Calculated properties

Crystal, System, Theory, Remark, ¹⁷O quadrupolar coupling constant C_Q [MHz], η_Q
amorphous InGaZnO4, "O atom (neighbours Ga at 1.82 Å (which has 4 O), Zn at 1.95 Å (4 O), In at 2.12 Å (6 O); 3.06 Å from the defect) at an O vacancy holding one H (charge -1; as H on metal; the missing O was bonded to 1 In and 3 Ga; nearest metals Ga at 2.0 Å, Ga at 2.2 Å, Ga at 2.5 Å, In at 2.5 Å and In at 2.9 Å)", HSE06 on r2SCAN geometries, "such values missed their lab check; a learned potential made the glass; metals trap two of the electrons, and in HSE06 such forms are almost never as stable as charge +1", 4.14, 0.33